amorphous oxide of In and Zn in the atomic ratio 1:2, O atom (bonded to 2 In and 2 Zn; 3.13 Å from the defect) at an O vacancy holding one H (charge +1; as H on metal; the missing O was bonded to 4 Zn; nearest metals Zn at 1.9 Å, Zn at 1.9 Å, Zn at 2.4 Å, Zn at 3.1 Å and Zn at 3.2 Å) by HSE06 on r²SCAN geometries (remark: such values missed their lab check; a learned potential made the glass) => quadrupole coupling C_Q of ¹⁷O -3.22 MHz
amorphous In-Ga oxide (In:Ga = 2:1), O atom (bonded to 2 In and 1 Ga; 2.68 Å from the defect) at an O vacancy holding two H (charge 0; as two H on metals; the missing O was bonded to 2 In and 2 Ga; nearest metals Ga at 2.0 Å, Ga at 2.0 Å, In at 2.6 Å, In at 2.6 Å and Ga at 3.5 Å) by r2SCAN meta-GGA (remark: such values missed their lab check; a learned potential made the glass) => quadrupole coupling C_Q of ¹⁷O 5.38 MHz, field-gradient asymmetry η 0.36
amorphous oxide of In and Zn in the atomic ratio 2:1, O atom (bonded to 3 In and 1 Zn; 3.62 Å from the defect) at interstitial H (charge -1; as a hydroxyl; nearest metals In at 2.2 Å, In at 2.5 Å, Zn at 2.5 Å, In at 2.9 Å and Zn at 3.2 Å) by LAK on r²SCAN geometries (remark: such values missed their lab check; a learned potential made the glass; it may ionize in a larger cell; metals trap two of the electrons, and in HSE06 such forms are almost never as stable as charge +1) => quadrupole coupling C_Q of ¹⁷O 2.22 MHz
amorphous oxide of Ga and Zn in the atomic ratio 1:2, O atom (bonded to 1 Ga and 2 Zn at 1.80 to 1.94 Å), quenched sample no. 7, free of defects by LAK on r²SCAN geometries (remark: such values missed their lab check; a learned potential made the glass) => quadrupole coupling C_Q of ¹⁷O -3.39 MHz
amorphous In-Ga-Zn oxide (In:Ga:Zn = 4:1:1), O atom (bonded to 3 In and 1 Zn; to 3 In without the defect; 2.82 Å from the defect) at interstitial H (charge -1; as H on metal; nearest metals Zn at 1.7 Å, In at 1.8 Å, Ga at 2.8 Å, In at 3.3 Å and In at 3.4 Å) by HSE06 on r²SCAN geometries (remark: such values missed their lab check; a learned potential made the glass; usually not the lowest form at this charge) => quadrupole coupling C_Q of ¹⁷O 3.01 MHz
amorphous In-Ga-Zn-O (In:Ga:Zn = 3:2:1), O atom (bonded to 3 In and 1 Ga; 3.57 Å from the defect) at an O vacancy (charge 0; the missing O was bonded to 3 In and 1 Ga; nearest metals Ga at 1.6 Å, In at 2.0 Å, In at 2.6 Å, In at 2.6 Å and In at 3.6 Å) by HSE06 on r²SCAN geometries (remark: such values missed their lab check; a learned potential made the glass) => quadrupole coupling C_Q of ¹⁷O -2.46 MHz
amorphous In-Ga oxide (In:Ga = 3:1), O atom (bonded to 4 In; 3.79 Å from the defect) at an O vacancy (charge +2; the missing O was bonded to 3 In; nearest metals In at 2.4 Å, In at 2.6 Å, In at 2.8 Å, In at 2.8 Å and Ga at 2.9 Å) by r2SCAN meta-GGA (remark: such values missed their lab check; a learned potential made the glass) => quadrupole coupling C_Q of ¹⁷O 3.06 MHz, field-gradient asymmetry η 0.39
amorphous Ga2O3, O atom (bonded to 3 Ga; 3.99 Å from the defect) at an O vacancy holding one H (charge +1; as H on metal; the missing O was bonded to 3 Ga; nearest metals Ga at 1.7 Å, Ga at 1.9 Å, Ga at 2.3 Å, Ga at 3.0 Å and Ga at 3.7 Å) by r2SCAN meta-GGA (remark: such values missed their lab check; a learned potential made the glass) => quadrupole coupling C_Q of ¹⁷O 4.13 MHz, field-gradient asymmetry η 0.44
amorphous In-Ga-Zn-O (In:Ga:Zn = 1:1:2), O atom (neighbours Zn at 1.88 Å (which has 4 O), Zn at 1.88 Å (4 O), Zn at 1.94 Å (4 O); 3.63 Å from the defect) at an O vacancy with one H 4.8 Å away (charge -1; as H on metal; the missing O was bonded to 1 In and 2 Zn; the metals nearest to the vacant site are In at 1.4 Å, Zn at 2.0 Å, Zn at 2.5 Å, Zn at 3.1 Å and Zn at 3.3 Å) by LAK on r²SCAN geometries (remark: such values missed their lab check; a learned potential made the glass; metals trap two of the electrons, and in HSE06 such forms are almost never as stable as charge +1) => quadrupole coupling C_Q of ¹⁷O 4.48 MHz, field-gradient asymmetry η 0.61
amorphous oxide of In and Zn in the atomic ratio 1:1, O atom (bonded to 4 In; 3.22 Å from the defect) at an O vacancy with one H 3.4 Å away (charge -1; as H on metal; the missing O was bonded to 3 In and 1 Zn; the metals nearest to the vacant site are Zn at 1.6 Å, In at 1.9 Å, In at 1.9 Å, In at 2.8 Å and In at 3.4 Å) by LAK on r²SCAN geometries (remark: such values missed their lab check; a learned potential made the glass; it may ionize in a larger cell; metals trap two of the electrons, and in HSE06 such forms are almost never as stable as charge +1) => quadrupole coupling C_Q of ¹⁷O 0.88 MHz
amorphous oxide of In and Zn in the atomic ratio 1:3, O atom (bonded to 1 In and 3 Zn; 2.73 Å from the defect) at two interstitial H from a split H2 (charge 0; as one H on metal and a hydroxyl; the metals nearest to either H are Zn at 1.6 Å, Zn at 1.7 Å, Zn at 2.5 Å, Zn at 2.5 Å and In at 2.7 Å) by HSE06 on r²SCAN geometries (remark: such values missed their lab check; a learned potential made the glass; includes a lasting rearrangement of the glass) => quadrupole coupling C_Q of ¹⁷O -1.10 MHz
amorphous In-Ga-Zn oxide (In:Ga:Zn = 5:1:3), O atom (bonded to 3 In; 3.19 Å from the defect) at an O vacancy holding two H (charge 0; as two H on metals; the missing O was bonded to 2 In, 1 Ga and 1 Zn; nearest metals Zn at 2.1 Å, Ga at 2.1 Å, In at 2.2 Å, In at 2.3 Å and In at 3.4 Å) by HSE06 on r²SCAN geometries (remark: such values missed their lab check; a learned potential made the glass) => quadrupole coupling C_Q of ¹⁷O 5.41 MHz
amorphous In-Ga-Zn oxide (In:Ga:Zn = 3:1:1), O atom (bonded to 3 In; 2.83 Å from the defect) at an O vacancy (charge 0; the missing O was bonded to 2 In and 1 Ga; nearest metals In at 1.4 Å, Ga at 1.8 Å, In at 2.9 Å, In at 3.3 Å and Zn at 3.5 Å) by LAK on r²SCAN geometries (remark: such values missed their lab check; a learned potential made the glass; includes a lasting rearrangement of the glass) => quadrupole coupling C_Q of ¹⁷O 3.05 MHz
amorphous oxide of In and Zn in the atomic ratio 1:5, O atom (bonded to 2 In and 1 Zn; 3.28 Å from the defect) at two interstitial H from a split H2 (charge 0; as one H on metal and a hydroxyl; the metals nearest to either H are Zn at 1.7 Å, Zn at 1.7 Å, Zn at 2.3 Å, Zn at 2.4 Å and Zn at 2.6 Å) by LAK on r²SCAN geometries (remark: such values missed their lab check; a learned potential made the glass) => quadrupole coupling C_Q of ¹⁷O 4.44 MHz
amorphous In-Ga-Zn-O (In:Ga:Zn = 2:3:1), O atom (neighbours Ga at 1.86 Å (which has 4 O), Ga at 1.91 Å (4 O), In at 2.11 Å (5 O); 3.36 Å from the defect) at an O vacancy holding one H (charge +1; as H on metal; the missing O was bonded to 1 In and 2 Ga; nearest metals Ga at 1.8 Å, In at 1.9 Å, Ga at 2.8 Å, Ga at 3.3 Å and Ga at 3.4 Å) by HSE06 on r²SCAN geometries (remark: such values missed their lab check; a learned potential made the glass) => quadrupole coupling C_Q of ¹⁷O 5.55 MHz, field-gradient asymmetry η 0.26
amorphous In-Ga-Zn-O (In:Ga:Zn = 1:3:6), O atom (bonded to 1 Ga and 3 Zn; 2.95 Å from the defect) at interstitial H (charge -1; as a hydroxyl; nearest metals Zn at 2.3 Å, Zn at 2.3 Å, Zn at 2.6 Å, Zn at 2.7 Å and In at 2.8 Å) by LAK on r²SCAN geometries (remark: such values missed their lab check; a learned potential made the glass; metals trap two of the electrons, and in HSE06 such forms are almost never as stable as charge +1) => quadrupole coupling C_Q of ¹⁷O -1.51 MHz
amorphous oxide of In and Ga in the atomic ratio 1:2, O atom (bonded to 1 In and 2 Ga; 3.35 Å from the defect) at an O vacancy (charge +2; the missing O was bonded to 3 Ga; nearest metals Ga at 2.0 Å, Ga at 2.1 Å, Ga at 2.2 Å, In at 3.2 Å and Ga at 3.7 Å) by r2SCAN meta-GGA (remark: such values missed their lab check; a learned potential made the glass; includes a lasting rearrangement of the glass) => quadrupole coupling C_Q of ¹⁷O 4.57 MHz, field-gradient asymmetry η 0.59
amorphous In-Ga oxide (In:Ga = 1:5), O atom (bonded to 3 Ga; 3.02 Å from the defect) at interstitial H (charge -1; as H on metal; nearest metals Ga at 1.5 Å, In at 2.3 Å, Ga at 2.3 Å, Ga at 3.5 Å and Ga at 3.5 Å) by HSE06 on r²SCAN geometries (remark: such values missed their lab check; a learned potential made the glass; usually not the lowest form at this charge; includes a lasting rearrangement of the glass) => quadrupole coupling C_Q of ¹⁷O 5.42 MHz
amorphous In-Ga-Zn-O (In:Ga:Zn = 1:4:1), O atom (bonded to 3 Ga and 1 Zn; 3.95 Å from the defect) at interstitial H (charge +1; as a hydroxyl; nearest metals Ga at 2.4 Å, Zn at 2.5 Å, In at 2.6 Å, In at 2.8 Å and Zn at 3.4 Å) by LAK on r²SCAN geometries (remark: such values missed their lab check; a learned potential made the glass) => quadrupole coupling C_Q of ¹⁷O 3.27 MHz
amorphous oxide of In and Ga in the atomic ratio 1:1, O atom (bonded to 2 In and 2 Ga at 1.97 to 2.28 Å), quenched sample no. 7, free of defects by r²SCAN with semicore states (remark: such values missed their lab check; a learned potential made the glass) => quadrupole coupling C_Q of ¹⁷O -3.56 MHz
amorphous Ga-Zn oxide (Ga:Zn = 5:1), O atom (bonded to 2 Ga and 1 Zn; 2.24 Å from the defect) at interstitial H (charge +1; as a hydroxyl; nearest metals Ga at 2.3 Å, Zn at 2.3 Å, Ga at 2.6 Å, Ga at 2.7 Å and Ga at 2.8 Å) by HSE06 on r²SCAN geometries (remark: such values missed their lab check; a learned potential made the glass; includes a lasting rearrangement of the glass) => quadrupole coupling C_Q of ¹⁷O 4.65 MHz
amorphous oxide of Ga and Zn in the atomic ratio 2:1, O atom (bonded to 3 Ga at 1.84 to 2.02 Å), quenched sample no. 7, free of defects by r²SCAN with semicore states (remark: such values missed their lab check; a learned potential made the glass) => quadrupole coupling C_Q of ¹⁷O 5.72 MHz
amorphous In-Ga-Zn-O (In:Ga:Zn = 2:1:1), O atom (bonded to 2 In and 1 Ga; 3.54 Å from the defect) at an O vacancy (charge 0; the missing O was bonded to 2 In, 1 Ga and 1 Zn; nearest metals Ga at 2.2 Å, Zn at 2.2 Å, In at 2.3 Å, In at 2.6 Å and In at 3.0 Å) by HSE06 on r²SCAN geometries (remark: such values missed their lab check; a learned potential made the glass; includes a lasting rearrangement of the glass) => quadrupole coupling C_Q of ¹⁷O 3.52 MHz
amorphous oxide of In and Zn in the atomic ratio 5:1, O atom (bonded to 3 In and 1 Zn; 2.91 Å from the defect) at an O vacancy holding one H (charge +1; as H on metal; the missing O was bonded to 2 In and 1 Zn; nearest metals Zn at 1.9 Å, In at 2.2 Å, In at 2.6 Å, Zn at 2.7 Å and In at 3.3 Å) by HSE06 on r²SCAN geometries (remark: such values missed their lab check; a learned potential made the glass; includes a lasting rearrangement of the glass) => quadrupole coupling C_Q of ¹⁷O 4.81 MHz
amorphous In-Ga-Zn oxide (In:Ga:Zn = 3:1:2), O atom (bonded to 3 In and 1 Zn; 3.83 Å from the defect) at an O vacancy with one H 2.8 Å away (charge -1; as H on metal; the missing O was bonded to 1 In, 1 Ga and 2 Zn; the metals nearest to the vacant site are Ga at 1.5 Å, In at 1.8 Å, Zn at 2.7 Å, Zn at 2.9 Å and Zn at 3.0 Å) by HSE06 on r²SCAN geometries (remark: such values missed their lab check; a learned potential made the glass; it may ionize in a larger cell; metals trap two of the electrons, and in HSE06 such forms are almost never as stable as charge +1) => quadrupole coupling C_Q of ¹⁷O 4.01 MHz
amorphous Ga-Zn oxide (Ga:Zn = 1:5), O atom (bonded to 2 Ga and 1 Zn; 2.51 Å from the defect) at an O vacancy holding one H (charge -1; as H on metal; the missing O was bonded to 1 Ga and 3 Zn; nearest metals Ga at 1.6 Å, Zn at 1.8 Å, Zn at 2.1 Å, Zn at 2.7 Å and Ga at 3.2 Å) by HSE06 on r²SCAN geometries (remark: such values missed their lab check; a learned potential made the glass; metals trap two of the electrons, and in HSE06 such forms are almost never as stable as charge +1) => quadrupole coupling C_Q of ¹⁷O 5.22 MHz
amorphous oxide of Ga and Zn in the atomic ratio 1:1, O atom (bonded to 1 Ga and 3 Zn; 3.87 Å from the defect) at an O vacancy (charge 0; the missing O was bonded to 2 Ga and 1 Zn; nearest metals Ga at 1.4 Å, Zn at 1.9 Å, Ga at 2.0 Å, Ga at 3.3 Å and Ga at 3.4 Å) by LAK on r²SCAN geometries (remark: such values missed their lab check; a learned potential made the glass; the sign means little, as η is near 1) => quadrupole coupling C_Q of ¹⁷O -2.62 MHz
amorphous In-Ga-Zn oxide (In:Ga:Zn = 10:1:1), O atom (bonded to 3 In and 1 Zn; 3.11 Å from the defect) at an O vacancy (charge 0; the missing O was bonded to 2 In and 1 Ga; nearest metals In at 1.7 Å, Ga at 1.8 Å, In at 2.6 Å, Zn at 3.7 Å and Ga at 3.8 Å) by r2SCAN meta-GGA (remark: such values missed their lab check; a learned potential made the glass; the sign means little, as η is near 1) => quadrupole coupling C_Q of ¹⁷O 2.74 MHz, field-gradient asymmetry η 0.97
amorphous InGaZnO4 of low density (5.24 g/cm³), O atom (bonded to 2 In and 1 Zn; to 2 In and 2 Zn without the defect; 2.39 Å from the defect) at an O vacancy with one H 4.2 Å away (charge -1; as H on metal; the missing O was bonded to 2 In and 1 Zn; the metals nearest to the vacant site are In at 1.6 Å, In at 1.8 Å, Zn at 2.2 Å, Zn at 2.6 Å and In at 3.4 Å) by HSE06 on r²SCAN geometries (remark: such values missed their lab check; a learned potential made the glass; metals trap two of the electrons, and in HSE06 such forms are almost never as stable as charge +1) => quadrupole coupling C_Q of ¹⁷O 3.70 MHz
amorphous In-Ga-Zn-O (In:Ga:Zn = 5:1:6), O atom (bonded to 1 In, 1 Ga and 1 Zn; 3.88 Å from the defect) at an O vacancy holding one H (charge +1; as H on metal; the missing O was bonded to 2 In and 2 Zn; nearest metals Zn at 1.7 Å, In at 2.0 Å, In at 2.6 Å, Zn at 2.8 Å and Zn at 3.0 Å) by HSE06 on r²SCAN geometries (remark: such values missed their lab check; a learned potential made the glass) => quadrupole coupling C_Q of ¹⁷O 5.24 MHz
amorphous In-Ga-Zn-O (In:Ga:Zn = 1:2:1), O atom (neighbours Ga at 1.79 Å (which has 4 O), In at 2.03 Å (4 O), Zn at 2.12 Å (4 O); 2.84 Å from the defect) at interstitial H (charge -1; as H on metal; nearest metals Ga at 1.7 Å, In at 2.1 Å, Zn at 3.5 Å, Ga at 3.6 Å and Ga at 3.8 Å) by LAK on r²SCAN geometries (remark: such values missed their lab check; a learned potential made the glass; usually not the lowest form at this charge; includes a lasting rearrangement of the glass) => quadrupole coupling C_Q of ¹⁷O 4.27 MHz, field-gradient asymmetry η 0.88